First-principles data

Calculations on an ordered monolayer of the carboxylic acid C3H6O2 (R-COOH → RCOO* + H*, R = ethyl, H* on a surface anion) on bare m-HfO<sub>2</sub>(-111) surface (grafting density 2.29 molecules/nm², 1 per simulation cell) with BEEF-vdW on rev-vdW-DF2 geometries (remark: this kind of calculation missed its lab check; such changes were mostly too negative) yield a surface-dipole contribution to the work function change on coating (vacuum-level step, no band bending) of -1.33 eV.

Calculations on the reaction Si2H6(g) → SiH3* + SiH3* (dissociative adsorption; the two halves go to the two atoms of one dimer) at whichever two nearby dimer atoms give the lowest path (bare Si and bare Si) on clean Si(001)-2x1 with its in-plane lattice constant changed by +1.5% (in-plane supercell area 2.44 nm²) with r2SCAN+rVV10 (remark: this method missed its lab check on barriers; a lower path may exist) yield an activation energy from the adsorbed state of 0.61 eV, a ΔE‡ measured from the infinitely separated reactants of 0.04 eV, a ΔE‡_rev of 2.65 eV and an energetic span δE, max(E<sub>j</sub> − E<sub>i</sub>) with state j after state i of 0.61 eV.

With harmonic transition-state theory on r2SCAN+rVV10//rev-vdW-DF2, we obtain for *SiI<sub>2</sub>N(CH<sub>3</sub>)<sub>2</sub> → *N(CH<sub>3</sub>)<sub>2</sub> + *SiI<sub>2</sub> on the Si-terminated (112) facet of tetragonal-phase MoSi<sub>2</sub> (remark: the same calculation in rev-vdW-DF2 missed its lab check on barriers; a pose with a barely broken bond is lower) a common logarithm of the rate constant of the back reaction in s⁻¹ per site, at 300 °C and unit coverages of 9.7.

With r2SCAN+rVV10, we obtain for the reaction Si-O + H2O → Si-OH + H-O of one molecule with one Si-O bond in borophosphosilicate glass with three B and two P to 14 Si (modelled as Si28B6P4O75) (at one 1.62 Å bond picked as typical, with the attacked Si bonded to 4 O, and the leaving O to 2 Si at an angle of 143° to the bond) (remark: not checked against measurements; the glass is a bond-switching model) an energy of the unreacted molecule adjacent to the bond vs. the isolated molecule and guest-free glass of -0.34 eV.